1. cyclo[CH(SiI)CHCHCHCH]_ads → cyclo[CH(Si)CHCHCHCH]_ads + I_ads at the Co/Si-terminated CoSi2(110) surface: rev-vdW-DF2 I-Si separation at the saddle point for the dissociating bond 2.94 angstrom, magnitude of the TS imaginary frequency with the slab atoms held fixed 39 cm^-1, net Bader charge on the adsorbate in the activated complex -0.18 e, zero-point vibrational energy correction to the forward reaction barrier -0.03 eV